Computed values

r²SCAN run on Hg2Zn3Se3Te2 [Cm], (010) surface plane, d_slab = 4.2 Å finished: surface energy = 0.2 J/m2
rev-vdW-DF2 run on PtSbTe [P213], (001) surface plane, d_slab = 13.1 Å (remark: doubtful: it includes the strain energy of another functional's geometry) finished: surface energy = 0.6 J/m2
GGA-PBEsol run on CsClF6 [R-3m], (11-20) surface plane, d_slab = 5.7 Å finished: surface energy = 0.1 J/m2
DFT-LDA run on rhodium monoarsenide [Pnma], (100) surface plane, d_slab = 14.1 Å (remark: doubtful: it includes the strain energy of another functional's geometry) finished: surface energy = 1.9 J/m2
GGA-PBEsol run on MgSc5Ni4 [P4/mmm], (110) surface plane, d_slab = 6.7 Å finished: surface energy = 1.4 J/m2
HSE run on Rb2PdSSe [Cmc21], (100) surface, 7.4 Å film finished: surface energy = 0.6 J/m2
N12-SX run on Cd3ZnS2Te2 [P3m1], (11-20) surface plane, d_slab = 8.5 Å (remark: doubtful: it includes the strain energy of another functional's geometry) finished: surface energy = 0.2 J/m2
MACE-MPA-0 (machine-learned potential) run on V2Mo5 [C2/m], (001) surface plane, d_slab = 13.6 Å finished: surface energy = 3.4 J/m2
HSE run on Hf4AuZnC2 [P-6m2], (11-20) surface plane, d_slab = 4.9 Å (remark: doubtful: it includes the strain energy of another functional's geometry) finished: surface energy = 2.2 J/m2
HSE run on La2PdAl6 [P-3m1], (10-10) surface plane, d_slab = 15.7 Å (remark: doubtful: it includes the strain energy of another functional's geometry) finished: surface energy = 1.0 J/m2
r²SCAN+rVV10 run on Ga2NAs [R3m], (11-20) surface plane, d_slab = 7.2 Å (remark: doubtful: it includes the strain energy of another functional's geometry) finished: surface energy = 0.4 J/m2
MS0 run on Cs2TaBr6 [P-3m1], (0001) surface plane, d_slab = 6.3 Å finished: surface energy = 0.0 J/m2
GGA-PBEsol run on CoNi2Cu [R-3m], (11-20) surface plane, d_slab = 7.4 Å finished: surface energy = 2.6 J/m2
MS-PBEl run on ditantalum silicide [Pnma], (100) surface plane, d_slab = 10.1 Å (remark: doubtful: it includes the strain energy of another functional's geometry) finished: surface energy = 3.3 J/m2
HSE run on Cs2SrZn2Se4 [C2/m], (010) surface plane, d_slab = 8.5 Å finished: surface energy = 0.4 J/m2
SevenNet-l3i5 (machine-learned potential) run on NbNiB2 [Pnma], (001) surface plane, d_slab = 12.2 Å finished: surface energy = 2.6 J/m2